DFT results

- regular silicon-oxygen bond near the interface of amorphous HfO2 on amorphous SiO2, 1.3 Å into the amorphous SiO2 from interface 1, total charge 0, reaction: Si-O + H2O → Si-OH + H-O: HISS (remark: one path at one site in one model; not checked against measurements) initial-state energy relative to the isolated neutral site and gas-phase H2O -0.36 eV, apparent activation energy relative to the separated neutral site and gas-phase H2O 3.58 eV, energy of the reaction-path end point relative to the neutral site and H2O at infinite separation 2.55 eV
- regular arsenic-arsenic bond near the interface of Al2O3 with the arsenic-terminated (001) face of In0.5Ga0.5As, 1.2 Å into the In0.5Ga0.5As from interface 1, the upper As-terminated (001) face of In0.5Ga0.5As against Al2O3, total charge 0, reaction: among the atoms of As-As + H2O, a step that breaks As-Al and O-H and forms As-H: r2SCAN+rVV10 (remark: one path at one site in one model; not checked against measurements) initial-state energy relative to the isolated neutral site and gas-phase H2O -0.40 eV, energy of the reaction-path end point relative to the neutral site and H2O at infinite separation -0.97 eV
- regular Si–Si bond near the Si(001)/Si4O5N2 interface, 1.0 Å into the Si from interface 1, total charge 0, reaction: Si-Si + H2O → Si-OH + H-Si: RPBE (remark: one path at one site in one model; not checked against measurements) initial-state energy relative to the isolated neutral site and gas-phase H2O 0.15 eV, apparent activation energy relative to the separated neutral site and gas-phase H2O 2.27 eV, energy of the reaction-path end point relative to the neutral site and H2O at infinite separation 0.62 eV
- O vacancy near the interface of SiO2 on both polar faces of 4H-SiC, 0.4 Å into the amorphous SiO2 from interface 2, the C face, (000-1), of 4H-SiC against SiO2, total charge 0, reaction: Si-C + H2O → Si-OH + H-C: RPBE (remark: one path at one site in one model; not checked against measurements) initial-state energy relative to the isolated neutral site and gas-phase H2O 1.86 eV, apparent activation energy relative to the separated neutral site and gas-phase H2O 2.04 eV, energy of the reaction-path end point relative to the neutral site and H2O at infinite separation -1.08 eV